The H–vacancy complex (H_i–V_N) in hexagonal boron nitride (at the measured lattice, charge -1, spin 1/2, about Cs symmetry, nucleus: B with 3 N at 1.42 to 1.43 Å, 2.39 Å from the atom with the most spin) was studied in r2SCAN on HSE06 geometries (remark: in a test radical the isotropic part was over 25% off the all-electron value), where its isotropic hyperfine parameter a for ¹¹B equals 8.73 MHz and its dipolar hyperfine coupling T of ¹¹B (A∥ = a_iso + 2T) equals 3.47 MHz.